First-principles data

We ran PBEsol on YSc4In2N7 [R3m] (-2% biaxial strain in the (11-20) plane) and found that its strain perpendicular to the (11-20) plane is 1.189 %.

When HfNb2CN2 [P3m1] (+1% biaxial strain in the (11-20) plane) is calculated with r2SCAN, the strain perpendicular to the (11-20) plane is -0.773 %.